Computed values

According to r²SCAN+rVV10, harmonic, olivine-type Mg2GeS4 has a square root of the one-axis MSD of germanium atoms at 298 K from vdW-corrected r²SCAN of 0.085 Å.